{"formula": "BaSrCdPBi", "sg": "Cmc21", "xc": "HISS", "calculated Eg^dir [eV]": 0.792}
{"formula": "Sr2ZnO3", "sg": "C2/c", "case": "(0 0 1) face, d_slab = 5.9 Å", "xc": "r²SCAN+D3(BJ)-ATM", "calculated Eg^dir [eV]": 2.380}